Calculated properties

Within r2SCAN+rVV10, C14H21NO in P2_1 is found to have a gap slope with pressure of -22.1 meV/GPa, a calculated gap slope with log volume of 0.26 eV, a calculated least direct gap slope with log volume of 0.33 eV and a hydrostatic bulk modulus of 11.8 GPa.
Li5AlS4 in P21/m was studied in r2SCAN, where its gap slope with pressure equals -35.1 meV/GPa, its calculated gap slope with log volume equals 1.28 eV, its calculated least direct gap slope with log volume equals -0.52 eV and its hydrostatic bulk modulus equals 36.3 GPa.